Simulation summary

| compound | symmetry | case | experiment | method | remark | result |
|---|---|---|---|---|---|---|
| Ag<sub>2</sub>MnCr<sub>2</sub>S<sub>6</sub> | C2/m | (110)-oriented surface, 10.1-Å-thick slab | - | PBEsol | - | electron affinity 4.94 eV |
| WAl<sub>2</sub> | Fmmm | - | - | LDA (VWN) | - | density of states within about 0.4 eV of the Fermi level 0.828 states/eV per atom |
| B<sub>4</sub>PAsSb<sub>2</sub> | I-42m | Bi<sub>Sb</sub>, 1 of 8 replaced | - | HSE06 | - | calculated widest gap near the Fermi level 1.264 eV; calculated gap between filled and empty levels 1.264 eV |
| Cs2RuCl6 | Fm-3m | (110) surface, 14.3 Å film | - | r2SCAN | - | largest spin moment on one atom 1.462 μB |
| PtNi<sub>6</sub>Ge | P-6m2 | V<sub>Ni</sub><sup>×</sup> (site 1 of 2), 24-atom supercell, elemental reference states | - | PBEsol | - | formation energy 1.26 eV |
| Cs<sub>2</sub>KMoF<sub>6</sub> | Fm-3m | - | - | PBEsol | - | largest spin moment on one atom 1.891 μB |
| In<sub>2</sub>Ga<sub>3</sub>As<sub>2</sub>Sb<sub>3</sub> | Imm2 | (100)-oriented surface, 4.3-Å-thick slab | - | PBEsol | - | calculated band gap 0.58 eV |
| PdSe<sub>6</sub>Cl<sub>2</sub> | P2<sub>1</sub>/c | - | - | HSE06 | - | calculated widest gap near the Fermi level 1.921 eV; calculated gap between filled and empty levels 1.921 eV |
| Pd<sub>4</sub>Ni<sub>5</sub> | I4/mmm | (110)-oriented surface, 11.0-Å-thick slab | - | PET-OMat-S (machine-learned potential) | - | surface energy 1.62 J/m² |
| cubic perovskite BaFeO<sub>3</sub> | - | K<sub>Ba</sub>, 1 of 8 replaced | - | PBEsol+DMFT | - | largest lasting moment of a d shell in the paramagnet 3.702 μB; largest instantaneous moment of a d shell 3.874 μB |
| Zn<sub>7</sub>S<sub>3</sub>Se<sub>4</sub> | R3m | P<sub>Se</sub> (site 2 of 4), 1 of 12 replaced | - | MACE-MPA-0 (machine-learned potential) | - | substitution energy 1.28 eV |
| IrCoGa<sub>2</sub> | Fm-3m | Pd<sub>Ir</sub>, 1 of 8 replaced | - | PBEsol | doubtful | lattice constant a 5.898 Å; mean distance from the doped site to its 8 nearest neighbours 2.559 Å; change in volume per atom 0.372 % |
| TiCo<sub>3</sub> | P6<sub>3</sub>/mmc | (0001)-oriented surface, 14.4-Å-thick slab | - | PBEsol | doubtful | magnetic moment 0.69 μB per atom |
| Na<sub>2</sub>LiRhH<sub>6</sub> | Fm-3m | (110)-oriented surface, 10.2-Å-thick slab | - | HSE06 | - | ionization energy 6.27 eV |
| Li<sub>2</sub>MgMnF<sub>6</sub> | R3 | Cd<sub>Li</sub> (site 1 of 2), 1 of 8 replaced | - | r2SCAN | doubtful | substitution energy 5.06 eV |
| SrMnTeO6 | P312 | - | - | HSE06 | - | formation energy -1.83 eV per atom |
| tetragonal Zr2Pt2AlBi | I-42d | - | - | PET-MAD-S 1.6 (machine-learned potential) | - | shear modulus (Hill average) 46.68 GPa; Young's modulus (Hill average) 125.1 GPa; elastic constant C11 190.1 GPa; elastic constant C12 102.3 GPa; elastic constant C13 98.33 GPa; elastic constant C33 196.5 GPa |
| Hf<sub>3</sub>Ru<sub>4</sub>Al | R-3m | Al<sub>Hf</sub><sup>×</sup> (14-fold site), 32-atom supercell, elemental reference states | - | HSE06 | doubtful: it includes the strain energy of another functional's geometry | formation energy 0.81 eV |
| SrPtAl2 | R-3m | (11-20) surface, 10.8 Å film | - | HSE06 | - | work function 3.70 eV |
| HfNb<sub>4</sub>MoN<sub>6</sub> | R3 | Bi<sub>Hf</sub>, 1 of 4 replaced | - | MACE-MPA-0 (machine-learned potential) | - | substitution energy 6.84 eV |
| ordered In<sub>0.25</sub>Al<sub>0.75</sub>As | I2<sub>1</sub>2<sub>1</sub>2<sub>1</sub> | V<sub>Al</sub><sup>×</sup> (site 1 of 3), 32 atoms/cell | - | HSE06 | - | calculated widest gap near the Fermi level 1.454 eV; calculated gap between filled and empty levels 0.000 eV |
| anti-bixbyite Mg<sub>3</sub>N<sub>2</sub> | - | - | formation enthalpy -461.2 kJ/mol (298 K) | MACE-MPA-0 (machine-learned potential) | - | formation energy -0.80 eV per atom |
| CrV<sub>2</sub>S<sub>4</sub> | P-1 | I<sub>S</sub> (5-fold site), 1 of 16 replaced | - | r2SCAN | doubtful: the cells may be in different spin or electronic states, so their differences needn't come from the stated change | density of states within about 0.4 eV of the Fermi level 0.325 states/eV per atom; net spin moment of the cell 1.287 μB |
| alpha-PbCl2-type MnF<sub>2</sub> | - | (001)-oriented surface, 3.4-Å-thick slab | - | r2SCAN+rVV10 | not the ground state | magnetic moment 1.67 μB per atom |
| ordered HgS<sub>0.6</sub>Se<sub>0.4</sub> | C2 | (100)-oriented surface, 14.2-Å-thick slab | - | HSE06 | - | calculated smallest direct gap 1.431 eV |
| MgSiO<sub>3</sub> post-perovskite | Cmcm | Ta<sub>Mg</sub>, 1 of 12 replaced | - | r2SCAN+rVV10 | doubtful: it includes the strain energy of another functional's geometry | substitution energy 6.73 eV |
| KVCl<sub>6</sub> | F-43m | (110)-oriented surface, 10.2-Å-thick slab | - | HISS | - | calculated band gap 2.51 eV |
| RbNaSe | P4/nmm | (100)-oriented surface, 7.2-Å-thick slab | - | MGGAC | - | ionization energy 4.07 eV |
| Zr<sub>2</sub>TiTe<sub>6</sub> | C2/m | - | - | LDA | doubtful: it includes the strain energy of another functional's geometry | formation energy -0.80 eV per atom |
| Ni<sub>6</sub>Ag<sub>2</sub>Co<sub>3</sub>CuSn<sub>4</sub> | Cm | - | - | HSE06 | - | density of states within about 0.4 eV of the Fermi level 0.336 states/eV per atom; spin polarisation near the Fermi level -9.40 %; largest spin moment on one atom 1.931 μB |
| TaMo<sub>10</sub> | C2/m | (100)-oriented surface, 11.2-Å-thick slab | - | r2SCAN | - | density of states within about 0.2 eV of the Fermi level 0.721 states/eV per atom |
| gamma-CuTi-type TiAg | - | Pb<sub>Ti</sub>, 1 of 16 replaced | - | mBEEF | - | density of states within about 0.4 eV of the Fermi level 0.552 states/eV per atom |